compound & symmetry & case & functional & remark & result & lab value \\
\hline
Al8Mn4Lu & I4/mmm & shear strain of +1.2% between the [110] and [001] directions & PBEsol & - & density of states within about 0.4 eV of the Fermi level 0.666 states/eV per atom; energy relative to the unstrained cell 0.540 meV/atom; shear stress 1.023 GPa & - \\
ZnCdSSe & Pmm2 & - & r2SCAN & - & formation energy -0.83 eV/atom & - \\
AgLi & Pm-3m & using the LiIn cell parameters & PW91 & - & density of states within about 0.2 eV of the Fermi level 0.306 states/eV per atom & - \\
AlScO3 & Cm & -2.4% [100] uniaxial strain & HSE06 & - & theoretical smallest direct gap 5.017 eV & - \\
ZnK6S4 & P63mc & uniaxial [11-20] strain of +1.5%, laterally clamped & PBEsol & doubtful & hole mass (harmonic mean over directions) 1.330 m_e & - \\
HfZrO4 & P4/mmm & - & r2SCAN & doubtful: it includes the strain energy of another functional's geometry & formation energy -3.80 eV/atom & - \\
RuTaN2 & P63/mmc & - & PBEsol & - & theoretical band gap 0.00 eV & - \\
rhombohedral CoLaO3 & - & - & PBE & - & net magnetic moment 0.26 μB/atom & CoLaO3 (phase not stated): saturation moment per atom 0.14 μB (epitaxial film under tensile strain) \\
TiPbO2S & P4/mmm & - & PBEsol & - & volume 15.1 Å³/atom & - \\
IrCoRuSi6 & P3m1 & - & PET-OMat-S (machine-learned potential) & - & elastic constant C44 58.90 GPa; Poisson's ratio (Hill average) 0.384; longitudinal speed of sound in a polycrystal 5.790 km/s; transverse speed of sound in a polycrystal 2.515 km/s; elastic Debye temperature 346.1 K & - \\
hcp Ni & P63/mmc & - & PBEsol & - & density of states within about 0.2 eV of the Fermi level 1.980 states/eV per atom; spin polarisation near the Fermi level -83.04 %; shear modulus (Hill average) 86.54 GPa; Young's modulus (Hill average) 230.2 GPa; largest spin moment on one atom 0.631 μB; energy relative to the fcc structure 27.71 meV/atom & Ni (Fm-3m): shear modulus 76 GPa (electroformed); Ni (fcc, Fm-3m): Young's modulus 200 GPa (298 K), ordered moment 0.6 μB (for Ni, 0 K, neutron diffraction) \\
YLaO3 & P3m1 & - & PBE & - & theoretical smallest direct gap 4.460 eV & - \\